Computed values

Ni3Cu in I4/mmm by EAM (force field) (remark: without LO-TO splitting) -> ω_max(Γ) 311 cm⁻¹
MgCd3Hg2Te6 in P3m1 by HSE (remark: without LO-TO splitting) -> ω_max(Γ) 261 cm⁻¹
ordered SrAuAs0.75P0.25 in Imm2 by HSE (remark: without LO-TO splitting) -> ω_max(Γ) 307 cm⁻¹
NaZnCl3 in R-3, constrained to the NaMnCl3 lattice by HISS (remark: without LO-TO splitting) -> ω_max(Γ) 250 cm⁻¹
TiCr2SiC4 in P3m1 by GGA-PBEsol (remark: doubtful; without LO-TO splitting) -> ω_max(Γ) 747 cm⁻¹
CSbO3 in R-3m, constrained to the CBiO3 lattice by HSE06+D3 (remark: without LO-TO splitting) -> ω_max(Γ) 1530 cm⁻¹
cubic pyrochlore Ca2Ta2O7, pressurized to 7.5 GPa by GAM (remark: without LO-TO splitting) -> ω_max(Γ) 897 cm⁻¹
MgHf3N4 in Pm-3m, +3.6% shear deformation between [001] and [110] by GGA-PBEsol (remark: without LO-TO splitting) -> ω_max(Γ) 550 cm⁻¹
ordered Na0.5K0.5H in R3m by SevenNet-0 (machine-learned potential) (remark: without LO-TO splitting) -> ω_max(Γ) 726 cm⁻¹
TiNiGe in Pnma, -0.75% biaxial strain in the (001) plane by PET-OMat-S+D3(BJ) (machine-learned potential) (remark: without LO-TO splitting) -> ω_max(Γ) 331 cm⁻¹
TiAgCu in I4mm, on the lattice of ZrAgCu by HSE (remark: without LO-TO splitting) -> ω_max(Γ) 197 cm⁻¹
TiGe2 in P6222 by HSE (remark: without LO-TO splitting) -> ω_max(Γ) 283 cm⁻¹
Pb4Zr3O10 in I4/mmm by MACE-MPA-0 (machine-learned potential) (remark: without LO-TO splitting) -> ω_max(Γ) 727 cm⁻¹
CdIn2SiO6 in R-3 by PET-MAD-S 1.6 (machine-learned potential) (remark: without LO-TO splitting) -> ω_max(Γ) 743 cm⁻¹
YZrNb2Ge2 in P4mm by GGA-PBEsol (remark: without LO-TO splitting) -> ω_max(Γ) 271 cm⁻¹
GePb2Te3 in P-3m1 by GGA-PBEsol (remark: without LO-TO splitting) -> ω_max(Γ) 141 cm⁻¹
RbIO3 in R3m by r²SCAN (remark: without LO-TO splitting) -> ω_max(Γ) 755 cm⁻¹
ScTlS2 in R-3m by PET-MAD-S 1.6 (machine-learned potential) (remark: without LO-TO splitting) -> ω_max(Γ) 309 cm⁻¹
Au3Li in Pm-3m, constrained to the Au3Cu lattice by GGA-PBEsol (remark: without LO-TO splitting) -> ω_max(Γ) 307 cm⁻¹
BeCu2SiS4 in I-42m, ε_biax = +3% in the (100) plane by r2SCAN+D4 (remark: without LO-TO splitting) -> ω_max(Γ) 569 cm⁻¹
ordered Zn0.5Cd0.5Se in Pmc21 by PET-OMat-S (machine-learned potential) (remark: without LO-TO splitting) -> ω_max(Γ) 201 cm⁻¹
ordered Al0.5Ga0.5PO4 in Cm by GGA-PBEsol (remark: without LO-TO splitting) -> ω_max(Γ) 1194 cm⁻¹
ordered Sn0.5Si0.125Ge0.375 in Cm, +1% [001] uniaxial strain by SOGGA (remark: without LO-TO splitting) -> ω_max(Γ) 355 cm⁻¹
orthorhombic Cu2GeSe3, ε_biax = -1% in the (010) plane by PET-OMat-S (machine-learned potential) (remark: without LO-TO splitting) -> ω_max(Γ) 253 cm⁻¹